Computed values

When bis(ethylbenzene)molybdenum adsorbed on amorphous Al2O3 surface with 7.2 F atoms per nm² (2.22 nm² surface unit cell) is calculated with HSE06-D3(BJ)//r²SCAN+rVV10 (remark: not checked against measurements; a structure isn't fully relaxed; one patch of a glass that a learned potential made; the slab has a lower form), the adsorption energy of the intact molecule, negative when bound is -1.40 eV. When bis(N,N'-diisopropylacetamidinato)manganese adsorbed on clean copper (111) surface (1.48 nm² surface unit cell) is calculated with r²SCAN+rVV10 (remark: crowded by its periodic images; the adsorbed molecule has a nearly broken bond), the adsorption energy of the intact molecule, negative when bound is -2.41 eV. We ran optB88-vdW//r²SCAN+rVV10 on ZrCl4 adsorbed on a full inhibitor layer of (dimethylamino)trimethylsilane (bound by SiMe3(NMe2) + H* → SiC3H9* + C2H7N; 2.5 per nm²), less one molecule per cell, on amorphous HfO2 film surface with an areal OH density of 6.7/nm² (1.19 nm² surface unit cell) (remark: not checked against measurements; one patch of a glass that a learned potential made) and found that its adsorption energy of the intact molecule, negative when bound is -2.10 eV. When RuO4 adsorbed on bare TiC(100) surface (1.21 nm² surface unit cell) is calculated with r²SCAN+rVV10 (remark: not checked against measurements; a structure isn't fully relaxed), the adsorption energy of the intact molecule, negative when bound is -4.41 eV. We ran r²SCAN+rVV10 on tetrakis(dimethylamido)molybdenum adsorbed on a full inhibitor layer of bis(dimethylamino)dimethylsilane (bound by SiMe2(NMe2)2 + H* → SiC4H12N* + C2H7N; 2.1 per nm²) on amorphous SiO2 film surface with an areal OH density of 4.1/nm² (1.45 nm² surface unit cell) (remark: not checked against measurements; one patch of a glass that a learned potential made; the slab has a lower form) and found that its adsorption energy of the intact molecule, negative when bound is -0.65 eV. When H2 adsorbed on a full inhibitor layer of methanethiol (bound by MeSH → CH3S* + ½ H2; 6.3 per nm²) on clean ruthenium (0001) surface (1.57 nm² surface unit cell) is calculated with r²SCAN+rVV10 (remark: this method missed its lab check on layers' densities and losses), the adsorption energy of the intact molecule, negative when bound is -0.09 eV. We ran r²SCAN+rVV10 on H2 adsorbed on a full inhibitor layer of trimethoxy(propyl)silane (bound by Si(nPr)(OMe)3 + H* → SiC5H13O2* + CH4O; 1.8 per nm²) on TiN(111), with a full layer of O in the places of the next N, and H on one O in three (1.62 nm² cell) (remark: this method missed its lab check on layers' densities and losses) and found that its adsorption energy of the intact molecule, negative when bound is -0.12 eV. When tricarbonyl(trimethylenemethane)ruthenium adsorbed on a full inhibitor layer of (dimethylamino)trimethylsilane (bound by SiMe3(NMe2) + H* → SiC3H9* + C2H7N; 2.8 per nm²), less one molecule per cell, on wz-CoO(0001) with 5.7 bridging OH nm⁻², as a model of the native oxide on cobalt (1.40 nm² surface unit cell) is calculated with r²SCAN+rVV10 (remark: not checked against measurements), the adsorption energy of the intact molecule, negative when bound is -0.84 eV. When MoOCl4 adsorbed on bare Rh(111) (0.99 nm² cell) is calculated with RPBE//r²SCAN+rVV10 (remark: not checked against measurements; a lower, reacted state exists; its electronic state is in doubt; r2SCAN+rVV10's magnetism here may be an artefact), the adsorption energy of the intact molecule, negative when bound is -1.08 eV. We ran optB88-vdW//r²SCAN+rVV10 on MoCl5 adsorbed on a full inhibitor layer of benzenethiol (bound by PhSH → C6H5S* + ½ H2; 2.0 per nm²), less one molecule per cell, on clean tungsten (110) surface (1.48 nm² surface unit cell) (remark: not checked against measurements) and found that its adsorption energy of the intact molecule, negative when bound is -6.33 eV. We ran optB88-vdW//r²SCAN+rVV10 on tetrakis(dimethylamido)hafnium adsorbed on a full inhibitor layer of pyridine (bound by pyridine → C5H4N* + ½ H2; 4.2 per nm²), less one molecule per cell, on clean platinum (111) surface (1.67 nm² surface unit cell) (remark: not checked against measurements) and found that its adsorption energy of the intact molecule, negative when bound is -1.07 eV. When MoCl5 adsorbed on a full inhibitor layer of (dimethylamino)trimethylsilane (bound by SiMe3(NMe2) → SiC5H14N* + H*; 2.7 per nm²), less one molecule per cell, on adsorbate-free (111) surface of CoSi2 whose outermost trilayer is Si-Co-Si (1.10 nm² surface unit cell) is calculated with optB88-vdW//r²SCAN+rVV10 (remark: not checked against measurements; the adsorbed precursor is ionized, so this holds only at about one per cell), the adsorption energy of the intact molecule, negative when bound is -1.56 eV. When tetrakis(dimethylamido)zirconium adsorbed on a full inhibitor layer of butanethiol (bound by BuSH + OH* → C4H9S* + H2O; 3.0 per nm²) on hydroxylated monoclinic ZrO2(-111) facet bearing 4.5 bridging OH groups per square nanometer (1.33 nm² surface unit cell) is calculated with HSE06-D3(BJ)//r²SCAN+rVV10 (remark: not checked against measurements), the adsorption energy of the intact molecule, negative when bound is -1.08 eV. When H2 adsorbed on β-Si3N4(0001) with 6.0 OH and 6.0 NH per nm², carrying the product of O-H* + Ru(cymene)(chd) → O-Ru(cymene)(chd·H)* (1.50 nm² surface unit cell) is calculated with r²SCAN+rVV10 (remark: not checked against measurements; the slab has a lower form), the adsorption energy of the intact molecule, negative when bound is -0.09 eV. We ran r²SCAN+rVV10 on (2,4-dimethylpentadienyl)(ethylcyclopentadienyl)ruthenium adsorbed on model native oxide of Mo: a-MoO3, 4.1 OH nm⁻² (1.46 nm² surface unit cell) (remark: not checked against measurements; an electron probably moves on adsorption; its electronic state is in doubt; one patch of a glass that a learned potential made; the adsorbed molecule is an ion) and found that its adsorption energy of the intact molecule, negative when bound is -1.75 eV.